HSEsol gives the (10-10) Nb<sub>2</sub>GaN surface (space group #194) (film 10.8 angstroms in thickness) a work function of 4.12 eV.

r2SCAN meta-GGA predicts that the (10-11) Sr<sub>4</sub>HgPb<sub>2</sub> surface (space group #166) (film 9.6 angstroms in thickness) has a work function of 2.88 eV.

DFT (PBEsol) predicts that the (100) surface of SrSnS2 (space group Pmn21) (6.2 Å film) (remark: doubtful) has a work function of 3.40 eV.

DFT (PBEsol) gives the (1 0 0) Hf<sub>5</sub>CN<sub>4</sub> surface (space group #12) (film 4.6 angstroms in thickness) a work function of 4.22 eV.

HSE06 hybrid DFT predicts that a (010)-oriented slab of HfCo<sub>6</sub>Zn<sub>5</sub> (approx. thickness: 12 Å, orientation: {110} (parent cubic basis), substitution: In for outermost Zn) (remark: doubtful) has a work function of 4.28 eV.

r2SCAN meta-GGA predicts that the (0 0 1) UPt surface (space group #63) (film 4.0 angstroms in thickness) (remark: doubtful) has a work function of 3.71 eV.

DFT (PBEsol) predicts that the (1 1 0) RuIr<sub>5</sub> surface (space group #123) (film 3.8 angstroms in thickness) has a work function of 5.71 eV.

DFT (PBEsol) predicts that the (0 1 0) La<sub>2</sub>Fe<sub>2</sub>Al<sub>2</sub>C surface (space group #12) (film 6.3 angstroms in thickness) has a work function of 3.71 eV.

DFT (PBEsol) gives a (100)-oriented slab of HfPt<sub>2</sub>Cu (film thickness ca. 8 Å, Miller indices {110} in the underlying tetragonal lattice, Ag substitution at the outermost Cu positions) a work function of 4.69 eV.

r2SCAN meta-GGA gives the (10-10) Mg<sub>2</sub>Lu Laves phase surface (film 15.4 angstroms in thickness) a work function of 3.47 eV.

r2SCAN meta-GGA gives the (10-11) Ta<sub>6</sub>NbCo<sub>6</sub> surface (space group #166) (film 4.2 angstroms in thickness) (remark: doubtful) a work function of 4.22 eV.

HSE12s predicts that the (10-10) surface of CoPtCu4 (space group P-3m1) (9.0 Å film) has a work function of 4.53 eV.